At the PBEsol level, S migration by the vacancy mechanism in θ-TaN [P-6m2] (path: the lowest for long-range travel within one plane, on N's site, paired with a vacancy of N) (remark: a rival form or path lies close; not checked against measurements) shows a migration volume (positive if pressure raises the barrier) of 2.0 Å³, a slope of the migration barrier with tensile biaxial strain in the (001) plane of -76 meV/%, a slope of the migration barrier with tensile strain under uniaxial stress along [100] (minimum over orientations) of -72 meV/% and a slope of the migration barrier with tensile strain under uniaxial stress along [100] (maximum over orientations) of 64 meV/%.
At the r2SCAN level, V_In-mediated Ca_In diffusion in zinc-blende InP [F-43m, No. 216] (path: the lowest for long-range travel, charge -4) (remark: the pair may not be bound; a rival form or path lies close; this method missed its lab check) shows a migration volume (positive if pressure raises the barrier) of -4.5 Å³, a slope of the migration barrier with tensile biaxial strain in the (001) plane (minimum over orientations) of -41 meV/%, a slope of the migration barrier with tensile biaxial strain in the (001) plane (maximum over orientations) of 103 meV/%, a slope of the migration barrier with tensile strain under uniaxial stress along [110] (minimum over orientations) of -24 meV/% and a slope of the migration barrier with tensile strain under uniaxial stress along [110] (maximum over orientations) of 90 meV/%.
At the r2SCAN level, V_O-mediated S_O diffusion in MgO [Fm-3m, No. 225] (path: the lowest for long-range travel, charge 0) (remark: a rival form or path lies close; not checked against measurements) shows a migration volume (positive if pressure raises the barrier) of 8.3 Å³, a slope of the migration barrier with tensile biaxial strain in the (001) plane (minimum over orientations) of -202 meV/%, a slope of the migration barrier with tensile biaxial strain in the (001) plane (maximum over orientations) of -78 meV/%, a slope of the migration barrier with tensile strain under uniaxial stress along [110] (minimum over orientations) of -212 meV/% and a slope of the migration barrier with tensile strain under uniaxial stress along [110] (maximum over orientations) of 20 meV/%.
According to RPBE, He interstitial migration in bcc Ta (path: the lowest for long-range travel) (remark: the same calculation in PBEsol missed its lab check) has a migration volume (positive if pressure raises the barrier) of 0.3 Å³, a slope of the migration barrier with tensile biaxial strain in the (110) plane (minimum over orientations) of -14 meV/%, a slope of the migration barrier with tensile biaxial strain in the (110) plane (maximum over orientations) of 10 meV/% and a slope of the migration barrier with tensile strain under uniaxial stress along [100] of -1 meV/%.
According to HSE06, Ca interstitial migration in rhombohedral perovskite LaAlO3 (path: the lowest for long-range travel along one line, charge +2) (remark: rough, as the host's stress is far from linear; a rival form or path lies close; an unconfirmed saddle; not checked against measurements) has a migration volume (positive if pressure raises the barrier) of 3.5 Å³, a slope of the migration barrier with tensile biaxial strain in the (001) plane of -266 meV/%, a slope of the migration barrier with tensile strain under uniaxial stress along [100] (minimum over orientations) of -270 meV/% and a slope of the migration barrier with tensile strain under uniaxial stress along [100] (maximum over orientations) of 84 meV/%.
According to r2SCAN, Ag migration by the interstitial mechanism in wurtzite BeO [P63mc] (path: the lowest for long-range travel within one plane, charge 0) (remark: a rival form or path lies close; not checked against measurements) has a migration volume (positive if pressure raises the barrier) of 3.6 Å³.
At the r2SCAN level, Ag interstitial migration in zircon-type HfSiO4 (path: the lowest for long-range travel along one line, charge 0) (remark: a rival form or path lies close; not checked against measurements) shows a migration volume (positive if pressure raises the barrier) of -1.0 Å³.
At the r2SCAN level, Hf interstitial migration in alpha-quartz GeO2 (path: the lowest for long-range travel along one line, charge +4) (remark: a rival form or path lies close; not checked against measurements) shows a migration volume (positive if pressure raises the barrier) of 6.2 Å³, a slope of the migration barrier with tensile biaxial strain in the (001) plane of -64 meV/%, a slope of the migration barrier with tensile strain under uniaxial stress along [100] (minimum over orientations) of -66 meV/% and a slope of the migration barrier with tensile strain under uniaxial stress along [100] (maximum over orientations) of 19 meV/%.
According to PBEsol, vanadium interstitial migration in 3C-SiC [F-43m, No. 216] (path: the lowest for long-range travel, charge +2) (remark: a change of spin could lower the barrier; a rival form or path lies close; not checked against measurements) has a migration volume (positive if pressure raises the barrier) of 2.2 Å³, a slope of the migration barrier with tensile biaxial strain in the (001) plane (minimum over orientations) of -121 meV/%, a slope of the migration barrier with tensile biaxial strain in the (001) plane (maximum over orientations) of 26 meV/%, a slope of the migration barrier with tensile strain under uniaxial stress along [110] (minimum over orientations) of -132 meV/% and a slope of the migration barrier with tensile strain under uniaxial stress along [110] (maximum over orientations) of 107 meV/%.
At the HSE06 level, In interstitial migration in fluorite CaF2 (path: the lowest for long-range travel, charge +1) (remark: depends on the cell's size; a rival form or path lies close; not checked against measurements) shows a migration volume (positive if pressure raises the barrier) of 0.5 Å³, a slope of the migration barrier with tensile biaxial strain in the (001) plane (minimum over orientations) of -54 meV/%, a slope of the migration barrier with tensile biaxial strain in the (001) plane (maximum over orientations) of 22 meV/%, a slope of the migration barrier with tensile strain under uniaxial stress along [110] (minimum over orientations) of -128 meV/% and a slope of the migration barrier with tensile strain under uniaxial stress along [110] (maximum over orientations) of 100 meV/%.
At the r2SCAN level, Pt migration by the interstitial mechanism in hexagonal La2O3 [P-3m1] (path: the lowest for long-range travel within one plane, charge +2) (remark: a rival form or path lies close; not checked against measurements) shows a migration volume (positive if pressure raises the barrier) of 2.9 Å³, a slope of the migration barrier with tensile biaxial strain in the (001) plane of 10 meV/%, a slope of the migration barrier with tensile strain under uniaxial stress along [100] (minimum over orientations) of -35 meV/% and a slope of the migration barrier with tensile strain under uniaxial stress along [100] (maximum over orientations) of 49 meV/%.
According to HSE06, V_Al-mediated In_Al diffusion in zinc-blende AlAs (path: the lowest for long-range travel, charge -3) (remark: a rival form or path lies close; not checked against measurements) has a migration volume (positive if pressure raises the barrier) of -3.0 Å³, a slope of the migration barrier with tensile biaxial strain in the (001) plane (minimum over orientations) of -45 meV/%, a slope of the migration barrier with tensile biaxial strain in the (001) plane (maximum over orientations) of 107 meV/%, a slope of the migration barrier with tensile strain under uniaxial stress along [110] (minimum over orientations) of -23 meV/% and a slope of the migration barrier with tensile strain under uniaxial stress along [110] (maximum over orientations) of 72 meV/%.
At the HSE06 level, V_Sc-mediated Sn_Sc diffusion in cubic Sc2O3 [Ia-3, No. 206] (path: the lowest for long-range travel, charge -2) (remark: a rival form or path lies close; not checked against measurements) shows a migration volume (positive if pressure raises the barrier) of 2.7 Å³, a slope of the migration barrier with tensile biaxial strain in the (001) plane (minimum over orientations) of -226 meV/%, a slope of the migration barrier with tensile biaxial strain in the (001) plane (maximum over orientations) of 93 meV/%, a slope of the migration barrier with tensile strain under uniaxial stress along [110] (minimum over orientations) of -166 meV/% and a slope of the migration barrier with tensile strain under uniaxial stress along [110] (maximum over orientations) of 65 meV/%.
At the r2SCAN level, Ta interstitial migration in c-BAs (path: the lowest for long-range travel, charge 0) (remark: a rival form or path lies close; not checked against measurements) shows a migration volume (positive if pressure raises the barrier) of 8.0 Å³, a slope of the migration barrier with tensile biaxial strain in the (001) plane (minimum over orientations) of -141 meV/%, a slope of the migration barrier with tensile biaxial strain in the (001) plane (maximum over orientations) of -88 meV/%, a slope of the migration barrier with tensile strain under uniaxial stress along [110] (minimum over orientations) of -194 meV/% and a slope of the migration barrier with tensile strain under uniaxial stress along [110] (maximum over orientations) of 107 meV/%.